{"formula": "rhombohedral RbBaSrO₆I", "sg": "R3", "case": "lattice parameters set to CsBaSrO₆I values", "xc": "HSE", "theoretical direct band gap [eV]": 3.985}
{"formula": "orthorhombic BNT", "sg": "Pmm2", "xc": "HSE", "E_f [eV per atom]": -2.52}
{"formula": "monoclinic Zn₄TeSe₃", "sg": "Cm", "xc": "GGA-PBEsol", "polycrystalline longitudinal sound velocity [km/s]": 2.972, "polycrystalline transverse sound velocity [km/s]": 1.425, "Debye temperature ΘD from the average sound velocity [K]": 157.0}
{"formula": "tetragonal KCdPO₄", "sg": "I4̄", "xc": "r²SCAN", "theoretical bandgap energy [eV]": 3.82}
{"formula": "tetragonal Li₂AlBSe₄", "sg": "I4̄", "xc": "GGA-PBEsol", "remark": "without LO-TO splitting", "highest-frequency Γ mode without LO–TO splitting [cm^-1]": 568}
{"formula": "rhombohedral In₃Al₂P₄Sb", "sg": "R3m", "case": "lattice parameters set to In₃Ga₂P₄Sb values", "xc": "HSE", "remark": "doubtful", "theoretical direct band gap [eV]": 0.240}
{"formula": "monoclinic Sc₂AlN₃", "sg": "P2₁/m", "xc": "DFT-LDA", "hole effective mass mh* harmonically averaged over directions [mₑ]": 0.431}
{"formula": "tetragonal Al₄NP₂As", "sg": "P4̄m2", "xc": "r²SCAN", "E_f [eV per atom]": -0.71}